Sc<sub>2</sub>FeGeC [No. 123] / r²SCAN / reflectance at 450 nm 45 % / reflectance at 550 nm 44 % / reflectance at 633 nm 45 % / reflectance at 650 nm 46 %